Crystal; Symmetry; System; Method; Remark; Result
HfZrN; P3m1, no. 156; -; OFR2; -; "near-Fermi-level density of states (DOS, window half-width ≈ 0.2 eV) 0.873 states/eV per atom; ⟨v_F⟩ 2.779 10⁵ m/s"
Cr₄Ni(010) surface; Fmmm, no. 69; thickness t = 7.7 Å; DFT (r2SCAN); -; near-Fermi-level density of states (DOS, window half-width ≈ 0.2 eV) 1.070 states/eV per atom
LaMnRuP₂(100) surface; I4̄m2, no. 119; thickness t = 6.0 Å; DFT-PBEsol; doubtful; "near-Fermi-level density of states (DOS, window half-width ≈ 0.2 eV) 0.723 states/eV per atom; spin polarisation in the vicinity of the Fermi level -16.12 %; maximum spin magnetic moment on a single atom 2.303 μB"
Ir₈Ni₃(100) surface; C2/m, no. 12; thickness t = 8.1 Å; DFT (r2SCAN); -; near-Fermi-level density of states (DOS, window half-width ≈ 0.2 eV) 1.385 states/eV per atom
NbIr; -; film with its surfaces parallel to the (001) planes, approx. thickness 10 Å, Ta instead of the outermost Nb; DFT-PBEsol; -; near-Fermi-level density of states (DOS, window half-width ≈ 0.2 eV) 0.808 states/eV per atom
Y₂Cu₆Al; P3̄m1, no. 164; -; DFT-PBEsol; -; "near-Fermi-level density of states (DOS, window half-width ≈ 0.2 eV) 0.496 states/eV per atom; Voigt–Reuss–Hill shear modulus 33.12 GPa; E_VRH 90.16 GPa; stiffness matrix element C11 153.2 GPa; stiffness matrix element C12 72.51 GPa; stiffness matrix element C13 92.84 GPa"
CaYPt₄Sn₂(112̄0) surface; P6̄m2, no. 187; thickness t = 9.0 Å; DFT-PBEsol; doubtful; near-Fermi-level density of states (DOS, window half-width ≈ 0.2 eV) 0.473 states/eV per atom
In₅Al(100) surface; Cmmm, no. 65; thickness t = 10.1 Å; r2SCAN+SOC; doubtful; near-Fermi-level density of states (DOS, window half-width ≈ 0.2 eV) 0.365 states/eV per atom
CrMoCN(112̄0) surface; P3̄m1, no. 164; thickness t = 6.9 Å; DFT (r2SCAN); doubtful; "near-Fermi-level density of states (DOS, window half-width ≈ 0.2 eV) 0.403 states/eV per atom; spin polarisation in the vicinity of the Fermi level 17.54 %"
Mg₆AgAl(100) surface; I4/mmm, no. 139; thickness t = 4.5 Å; hybrid DFT (HSE06); doubtful; near-Fermi-level density of states (DOS, window half-width ≈ 0.2 eV) 0.481 states/eV per atom
NbAu₄(001) surface; I4/mmm, no. 139; thickness t = 10.2 Å; rev-vdW-DF2; -; near-Fermi-level density of states (DOS, window half-width ≈ 0.2 eV) 0.472 states/eV per atom
Yb₂Si₂O₇; -; film with its surfaces parallel to the (110) planes, film thickness ~11 Å; DFT-PBEsol; 4f levels left out; near-Fermi-level density of states (DOS, window half-width ≈ 0.2 eV) 3.378 states/eV per atom
CdSn₄Se₅; -; film with its surfaces parallel to the (001) planes, thickness ≈ 15 Å, indexed as {100} in the underlying cubic cell, S substituted for the outermost Se; hybrid DFT (HSE06); -; near-Fermi-level density of states (DOS, window half-width ≈ 0.2 eV) 0.089 states/eV per atom
Ti₄AgZn; P4/mmm, no. 123; -; hybrid DFT (HSE06); -; near-Fermi-level density of states (DOS, window half-width ≈ 0.2 eV) 0.431 states/eV per atom
Ta₂Mo₅(101̄1) surface; R3̄m, no. 166; thickness t = 3.8 Å; DFT-PBEsol; -; near-Fermi-level density of states (DOS, window half-width ≈ 0.2 eV) 1.278 states/eV per atom
Ag₂CuAl; P4mm, no. 99; -; DFT (r2SCAN); -; "near-Fermi-level density of states (DOS, window half-width ≈ 0.2 eV) 0.238 states/eV per atom; ⟨v_F⟩ 10.60 10⁵ m/s"